Simulation summary

Crystal; Space group; System; Theory; Remark; Result; measured
WReO6; P4/mbm, #127; Nb incorporated on the W sublattice (Nb_W), 1 in 4; PBEsol; -; average DOS within approximately ±0.4 eV of the Fermi level 0.138 states/eV per atom; -
MgZnO2; R-3m; Sb substituting for Mg, under -1.6% of biaxial strain in the (0001) plane ({111} on the underlying cubic axes), 1 in 7; LDA; -; "computed maximum bandgap in the neighbourhood of the Fermi energy 2.072 eV; computed energy gap between occupied and unoccupied states 0.000 eV"; Mg0.5Zn0.5O (alloy): band gap = 4.5 eV (film, metastable solid solution)
NiAs-type chromium monotelluride; -; (11-20) slab, 4.0 Å film; PET-OMat-S (machine-learned potential); -; E_surf 0.21 J/m^2; -
monoclinic GaAlO3; -; (001) slab, 5.6 Å film; SevenNet-0 (machine-learned potential); -; E_surf 0.74 J/m^2; -
TaNbP2; Cm, #8; -; PBE; -; E_f -1.00 eV per atom; -
Na2BrF; P4/mmm, #123; -; r2SCAN; -; electron effective mass 0.43 m₀; -
Ru2Rh; C2/m, #12; (001) slab, 18.4 Å film; BLYP; -; average DOS within approximately ±0.2 eV of the Fermi level 1.121 states/eV per atom; -
Hf2ZrTiS8; P2/m, #10; two-dimensional structure, 2 layers; PBE+D3(BJ); -; ionization energy 6.18 eV; -
YScAl2N4; R-3m, #166; (11-20) slab, 6.2 Å film; PBE; -; conduction band minimum below the vacuum level 2.11 eV; -
B1 strontium sulfide; -; (001) slab, 11.8 Å film; r2SCAN; doubtful: it includes the strain energy of another functional's geometry; E_surf 0.43 J/m^2; -
Sc5AlN6; C2/m; (100) surface, 6.7 Å film; LDA; -; conduction band minimum below the vacuum level 3.34 eV; -
VTaSe4; P-6m2; Sb substituting for Se (next to 3 V), under -0.8% of biaxial strain in the (0001) plane, 25% Sb; PBEsol; -; "average DOS within approximately ±0.4 eV of the Fermi level 0.771 states/eV per atom; spin polarisation in the vicinity of the Fermi level 8.08 %; net spin magnetic moment per cell 0.736 μ_B; highest spin magnetic moment among all atomic sites 0.694 μ_B"; -
tungsten; -; film, in (111) orientation,, about 7 Å thick, with Ti for the outermost W; PBEsol; -; "mean nearest-neighbor separation 2.615 angstrom; distance between the outermost atomic planes 6.155 angstrom; shortest interatomic distance between a substituted site and the remainder of the film 2.647 angstrom"; -
AlBN2; -; two-dimensional structure; PBE; doubtful: the cell and its end members may not have kept one structure; alloy formation energy referenced to the corresponding BN and AlN sheets 287.0 meV per atom; -
B2AlN3; I-4m2; -; PBE+D3(BJ); doubtful: it includes the strain energy of another functional's geometry; E_f -1.08 eV per atom; -
zinc diphosphide; P41212, #92; (001) slab, 13.8 Å film; PBEsol; -; ionization energy 5.03 eV; -